CH3CH(CH3)NH2(ads) → CH3CH(CH3)NH(ads) + H(ads) on Al-terminated NiAl(100) was studied in rev-vdW-DF2, where its N-H bond length in the transition state (breaking bond) equals 1.54 Å, its modulus of the imaginary harmonic frequency of the transition structure on a rigid slab equals 1244 cm⁻¹, its q_ads(TS), net Bader charge equals -0.92 e and its ΔZPE‡ (forward) equals -0.24 eV.